{"compound": "B2 lithium auride", "system": "(111)-plane biaxial strain: +3%", "method": "r²SCAN", "remark": "doubtful", "ΔE vs. the undeformed cell [meV/atom]": 7.045}
{"compound": "tetradymite-type Sb2SeTe2", "system": "(0001)-plane biaxial strain: +3%", "method": "PBE+D3(BJ)", "ΔE vs. the undeformed cell [meV/atom]": 12.16, "average of the two in-plane principal stresses (tension taken as positive) [GPa]": 2.137}
{"compound": "ordered In0.25Ga0.75Se0.5S0.5", "space_group": "P3m1", "system": "(0001)-plane biaxial strain: -2.25%", "method": "PBE+D4", "ΔE vs. the undeformed cell [meV/atom]": 9.073, "average of the two in-plane principal stresses (tension taken as positive) [GPa]": -2.781}
{"compound": "SrBiO3", "space_group": "P21/c", "system": "+4.5% biaxial strain in the (001) plane", "method": "r²SCAN", "ΔE vs. the undeformed cell [meV/atom]": 42.50, "average of the two in-plane principal stresses (tension taken as positive) [GPa]": 9.422}
{"compound": "Zr-Ni-Zn compound Zr6NiZn", "space_group": "Pm-3", "system": "+1.6% [111] uniaxial strain", "method": "PET-MAD-S 1.6 (machine-learned potential)", "ΔE vs. the undeformed cell [meV/atom]": 1.480, "uniaxial stress (tension positive) [GPa]": 1.447}
{"compound": "hexagonal close-packed ruthenium", "system": "shear strain of +2.25% between the [0001] and [1-100] directions", "method": "EAM (force field)", "ΔE vs. the undeformed cell [meV/atom]": 4.268, "shear stress τ [GPa]": 4.497}
{"compound": "ordered Hf0.5Ti0.5Ge", "space_group": "Pmma", "system": "(001)-plane biaxial strain: +2%", "method": "PET-OMAD-S (machine-learned potential)", "ΔE vs. the undeformed cell [meV/atom]": 9.142, "average of the two in-plane principal stresses (tension taken as positive) [GPa]": 4.183}
{"compound": "ordered In0.5Al0.5YN2", "space_group": "P-4m2", "system": "+1% [100] uniaxial strain", "method": "SevenNet-l3i5+D3(BJ) (machine-learned potential)", "ΔE vs. the undeformed cell [meV/atom]": 0.347, "uniaxial stress (tension positive) [GPa]": 0.739}
{"compound": "Zn7S2Se5", "space_group": "R3m", "system": "+2.25% [0001] uniaxial strain", "method": "Stillinger-Weber (force field)", "ΔE vs. the undeformed cell [meV/atom]": 3.110, "uniaxial stress (tension positive) [GPa]": 2.040}
{"compound": "cubic SrTiO3", "space_group": "Pm-3m", "system": "+1.5% biaxial strain in the (111) plane", "method": "rigid-ion Morse (force field)", "ΔE vs. the undeformed cell [meV/atom]": 6.184, "average of the two in-plane principal stresses (tension taken as positive) [GPa]": 5.331}
{"compound": "hcp zinc", "space_group": "P63/mmc", "system": "(11-20)-plane biaxial strain: +0.75%", "method": "SevenNet-l3i5 (machine-learned potential)", "ΔE vs. the undeformed cell [meV/atom]": 0.418, "average of the two in-plane principal stresses (tension taken as positive) [GPa]": 0.577}
{"compound": "Cu3Se2Te", "space_group": "P3m1", "system": "+3% biaxial strain in the (0001) plane", "method": "PET-OMat-S (machine-learned potential)", "ΔE vs. the undeformed cell [meV/atom]": 13.24, "average of the two in-plane principal stresses (tension taken as positive) [GPa]": 3.256}
{"compound": "Ru-Pt-Ag-Al compound Ru2PtAgAl", "space_group": "I4mm", "system": "+4.5% [110] uniaxial strain", "method": "PBEsol", "remark": "doubtful", "ΔE vs. the undeformed cell [meV/atom]": 15.30}
{"compound": "scandium aluminate", "space_group": "R32", "system": "-1% [0001] uniaxial strain", "method": "rigid-ion Morse (force field)", "ΔE vs. the undeformed cell [meV/atom]": 0.919, "uniaxial stress (tension positive) [GPa]": -2.910}
{"compound": "manganese nickel germanide (MnNi2Ge2)", "space_group": "Cmcm", "system": "shear strain of +3.6% between the [010] and [100] directions", "method": "PET-OMat-S (machine-learned potential)", "ΔE vs. the undeformed cell [meV/atom]": 2.546, "shear stress τ [GPa]": 1.591}
{"compound": "CsPbCl2Br perovskite", "space_group": "P4/mmm", "system": "(100)-plane biaxial strain: +1.2%", "method": "PET-OMAD-S+D3(BJ) (machine-learned potential)", "ΔE vs. the undeformed cell [meV/atom]": 2.052, "average of the two in-plane principal stresses (tension taken as positive) [GPa]": 0.735}